| Crystal | Functional | Most stable charge state for EF at midgap [e] | Upper end of the range of stable charges [e] | Lowest thermodynamically stable charge state [e] |
|---|---|---|---|---|
| C-for-N substitution in the outer N layer of free-standing monolayer WSi2N4 | dielectric-dependent range-separated hybrid r2SCAN | -1 | 0.00 | -1 |